Computed values

| Formula | Space group | Case | Method | Remark | Result |
|---|---|---|---|---|---|
| cubic InAs | F-43m | In-site P, under the most favorable growth conditions for the defect | r2SCAN+rVV10 with HSE06 band edges | further charges may be stable | defect formation enthalpy with the Fermi energy at midgap 1.26 eV |
| wolframite-type ScTaO4 | - | O-site F, on the 4g position, fractional coordinates 0.24, 0.12, 0.59 | HSE06 | - | (0/+) CTL above the VBM 4.96 eV; (0/+) CTL below the CBM 0.86 eV; (-/0) CTL above the VBM 5.00 eV; (-/0) CTL below the CBM 0.82 eV |
| cubic Y2O3 | Ia-3 | Ge on Y's site next to interstitial O | r²SCAN | Ge_Y–O_i(-1) is lower with its parts further apart | binding energy E_b (Ge_Y^+ + O_i^2- ⇌ (Ge_Y-O_i)^-, positive = bound) 0.35 eV |
| LiSr2NH2 | Pnma | (001) slab, terminated by H (out of LiH) over Li (out of LiH) and Sr, from the bulk band edges | r²SCAN | - | conduction band minimum below the vacuum level 2.2 eV |
| ThMoB4 | Cmmm | (001) slab, terminated by 4 B over ThMo | r²SCAN | - | work function 6.0 eV |
| MnCoGa2 | P4/mmm | (100) surface, ending in 2 Ga over MnCo | r²SCAN | - | work function 3.9 eV |
| In0.378Al0.622As | F-43m | random solid solution | HSE06 | - | theoretical E_g 1.9 eV |
| BaCa2V2O8 | R-3 | (01-12) slab, terminated by O over Ca, O and V | r²SCAN | - | surface energy per unit area 0.8 J m⁻² |
| Co7Al12 | P-1 | (010) surface, ending in half a plane of CoAl2 over CoAl | r²SCAN | - | perpendicular relaxation of the outermost cobalt atoms away from the slab's central plane -0.03 Å |
| OsSbSe | P21/c | Se vacancy | r2SCAN with HSE06 band edges | further charges may be stable | (2-/-) CTL above the VBM 0.97 eV; (2-/-) CTL below the CBM 0.82 eV |
| Cu2In2Se3S | C2 | Cu-site Mg | HSE06 | further charges may be stable | (0/+) CTL above the VBM 0.88 eV; (0/+) CTL below the CBM 0.00 eV |
| TaNb4C5 | Immm | (001) slab, terminated by a half layer of TaC over NbC | r²SCAN | - | work function 3.8 eV |